Simulation summary

## ZrSiO₄ (I4₁/amd, no. 141), Cd substituting for Si
r2SCAN with HSE06 band edges results
0–0 transition energy for electron capture starting from charge state -1: 4.28 eV
E_rel (e⁻ capture at q = -1): 0.63 eV
mean phonon energy of the q → q − 1 electron-capture transition with q = -1: 76 meV
lower-bound Huang-Rhys factor for capture of an electron by the defect with charge -1: 8.3
classical electron capture barrier ΔEb (initial charge -1): 5.34 eV
photoluminescence linewidth at 300 K for recombination of a conduction-band electron with the defect in charge state -1: 0.54 eV